TiCo3Al2 (P4/mmm) was studied in r2SCAN (remark: doubtful: it includes the strain energy of another functional's geometry), where its energy of formation equals -0.53 eV/atom.
The point defect Y_La in SrLaNiO4 (Cmcm) (on 1 of 4 sublattice sites) was studied in r²SCAN+rVV10, where its density of states within about 0.4 eV of the Fermi level equals 0.115 states/eV per atom, its spin polarisation near the Fermi level equals 80.82 %, its net spin moment of the cell equals 3.998 μB and its largest spin moment on one atom equals 1.173 μB.
Within MACE-MPA-0 (machine-learned potential), ScAgGa (P-62m) is found to have an elastic constant C44 of 42.14 GPa, a Poisson's ratio (Hill average) of 0.316, a longitudinal speed of sound in a polycrystal of 4.316 km/s, a transverse speed of sound in a polycrystal of 2.239 km/s and an elastic Debye temperature of 281.4 K.
Within r2SCAN, Sc4InBiN2 (P-6m2) is found to have a density of states within about 0.2 eV of the Fermi level of 0.484 states/eV per atom.
Hf3Zr2Mn (Cmmm) was studied in LDA, where its density of states within about 0.2 eV of the Fermi level equals 0.692 states/eV per atom.
Within TASK, a (110)-oriented ScZr4N5 surface (I4/m) (20.3 Å thick layer) is found to have a work function of 1.19 eV.
Within MGGAC, a (110)-oriented MgHfZrPd surface (P4mm) (9.2 Å thick layer) is found to have a work function of 3.95 eV.
Within PET-OMat-S (machine-learned potential), B2AlIn5Sb4As4 (Imm2) is found to have a bulk modulus of 53 GPa.
a (11-20)-oriented CoNi3 surface (P-6m2) (6.1 Å thick layer) was studied in HSE06 (remark: doubtful: the cells may be in different spin or electronic states, so their differences needn't come from the stated change), where its net moment equals 1.14 μB/atom.
a (0001)-oriented α-Co surface (P63/mmc) (9.9 Å thick layer) was studied in LDA (VWN), where its density of states within about 0.2 eV of the Fermi level equals 0.973 states/eV per atom, its spin polarisation near the Fermi level equals -63.27 % and its largest spin moment on one atom equals 1.685 μB.
Within HSE06, the (100) surface of Tl2CdGeS4 (I-42m) (3.8 Å film) is found to have a computed band gap of 1.59 eV.
Within r²SCAN+D3(BJ), a neutral Ga vacancy (site 1 of 3) in Y2ZnGa3 (P3m1) (24-atom cell, from the pure elements) is found to have a defect formation energy of 1.62 eV.
The point defect Ag_Zn in Pt2ZnGa2 (P-3m1) (on 1 of 6 sublattice sites) was studied in r2SCAN, where its density of states within about 0.4 eV of the Fermi level equals 0.302 states/eV per atom.
Within PBEsol+D3, a film, in (100) orientation, of RbMgAgTe2 (≈9 Å thick, Te → Se substitution at the outermost Te sites) is found to have an electron affinity of 2.93 eV.
Within HSE06, La3AuAl3Si2 (P-62m) (remark: doubtful: it includes the strain energy of another functional's geometry) is found to have an energy of formation of -0.70 eV/atom.
a (001)-oriented Ti2Sn surface (Cmcm) (11.1 Å thick layer) was studied in BEEF-vdW (remark: doubtful: it includes the strain energy of another functional's geometry), where its surface energy equals 1.61 J/m2.